Formula  Symmetry  Case  Theory  Density ρ [g/cc]  Mean nearest-neighbour (NN) spacing [Å]  Cell length a [Å]  c-axis length [Å]  Shortest Sc–X distance (X any atom) [Å]  experiment
ScN  P6_3/mmc, No. 194  relaxed from the NiAs structure type  PBEsol  4.236  2.264  3.123  5.475  2.264  ScN (B1, Fm-3m): density = 4.21 g/cm³